First-principles data

At the PBEsol level, Zn2NiMnTe4 in Pmm2 (biaxial ε∥ = +2% on (001) ≡ {001}_tet) (remark: doubtful: the moment doesn't fit the electron count, so bands are partly filled on this k-mesh) shows a largest on-site spin moment of 3.868 Bohr magnetons.
At the rVV10 level, a sheet of manganese trichloride in P3_212 (1L nanosheet) (remark: not the ground state) shows a largest on-site spin moment of 3.422 Bohr magnetons.
According to PBEsol, NaFeO2 in C2/m has a largest on-site spin moment of 3.723 Bohr magnetons. In the lab, NaFeO2 (β, Pna21) shows an ordered moment of 4.2 μB (for Fe, 290 K).
According to r2SCAN, a (0 0 1)-oriented surface of NbNiO4 in P2/c (thickness t = 7.5 Å) has a largest on-site spin moment of 0.889 Bohr magnetons.
At the r2SCAN+rVV10 level, WMoCuLi2O8 in P1 shows a largest on-site spin moment of 0.680 Bohr magnetons.
At the PBE+U level, the (100) surface of CoF2 in P42/mnm (11.5 Å film) shows a largest on-site spin moment of 2.784 Bohr magnetons.
At the PBE level, MnSbSe2I in C2/m shows a largest on-site spin moment of 4.160 Bohr magnetons.
According to PBE, InGdN2 in R-3m has a largest on-site spin moment of 6.754 Bohr magnetons and a harmonic average of the effective mass of holes over crystal directions of 0.606 m0.